Within WC, BaIn3 (No. 221) is found to have a bulk modulus B0 of 33 GPa.